When rhombohedral ZrMnCl6 in R-3 is calculated with r²SCAN+U, the volume is 24.8 Å³/atom.
We ran r²SCAN+U on hexagonal Mn3CO3F5 in P-62m and found that its volume is 11.5 Å³/atom.
We ran r²SCAN+rVV10 on WTe2 in R-3m and found that its volume is 26.1 Å³/atom.
When rhombohedral SeIBr in R3 is calculated with DFT-HSE06, the calculated least direct gap is 2.02 eV.
When monoclinic Co2FeMnP2 in P2_1/m is calculated with DFT-PBE, the density is 7.26 g/cm³, the energy above competing phases is 3 meV/atom, the cohesive energy is 4.90 eV/atom and the states at Fermi level is 0.32 per eV per atom.
When tetragonal Ga2Ta3 in P4/mbm is calculated with DFT-r2SCAN, the bulk modulus is 201 GPa.
We ran DFT-HSE06 on orthorhombic PbTl3PtRb in Pmm2 and found that its density is 8.51 g/cm³ and its energy above competing phases is 59 meV/atom.
We ran DFT-r2SCAN on rhombohedral Ag3TeO3 in R-3 and found that its density is 4.77 g/cm³, its energy above competing phases is 93 meV/atom and its cohesive energy is 3.25 eV/atom.
We ran r²SCAN0 on rhombohedral LuCs3Br6 in R-3 and found that its calculated band gap is 6.56 eV.
We ran DFT-r2SCAN on hexagonal YbLiSb in P-62m and found that its shear modulus is 33.3 GPa and its Young's modulus is 79 GPa.
We ran HSEsol on rhombohedral Au3CsS2 in R-3m and found that its calculated least direct gap is 2.61 eV, its calculated band gap with spin-orbit coupling is 2.30 eV, its density is 6.66 g/cm³ and its energy above competing phases is 17 meV/atom.
When orthorhombic BeMnW in Cmcm (double counting: fixed, kelvin: 600) is calculated with PBEsol+DMFT at 600 K with a fixed double counting, the magnetic ions' share of the states at the poorer edge of the gap by DMFT, taken as 0 if there is no gap or a wide band sets it is 0.0 % and the mean lasting moment of the Mn atoms by DMFT is 0.5 μB.
We ran DFT-r2SCAN on trigonal Al2SiCN2 in P3m1 and found that its volume is 10.4 Å³/atom.
We ran r²SCAN+U on cubic NiTlCsF6 in F-43m and found that its density is 5.61 g/cm³ and its energy above competing phases is 80 meV/atom.
We ran r²SCAN+rVV10 on K2NiFeO4 in I-4 and found that its volume is 14.9 Å³/atom.
When orthorhombic Ta4LuB5 in Cmcm is calculated with DFT-PBE, the volume is 12.4 Å³/atom.
We ran r²SCAN+U on triclinic V3Li2O7 in P1 and found that its net magnetic moment is 0.00 μB/atom.
We ran DD-r²SCANH with spin-orbit coupling on CuGa2Se3Cl in Cm and found that its excess of the least direct gap over the band gap by DD-r2SCANH is 0.00 eV.
When hexagonal RuZr6Te2 in P-62m is calculated with DFT-PBE, the volume is 21.8 Å³/atom.
When trigonal Cr2FeCsO8 in P-3 is calculated with r²SCAN+U, the formation energy is -1.82 eV/atom.
When triclinic C4S6 in P-1 is calculated with r²SCAN+D4, the density is 2.08 g/cm³ and the energy above competing phases is 272 meV/atom.
We ran r²SCAN+rVV10 on Ba2ThP2 in R-3m and found that its exfoliation energy is 43.2 meV/Å².
We ran r²SCAN+U on rhombohedral Fe2Rb2OCl6 in R-3m and found that its largest atomic moment is 3.54 μB, its magnetisation is 0.00 T and its lead of parallel spins over the best other order is -181.5 meV per magnetic atom.
When tetragonal Bi4Ba8H2O in I4/mmm is calculated with derived from G₀W₀@HSE06, the widening of HSE06's gap by G0W0 is 0.41 eV.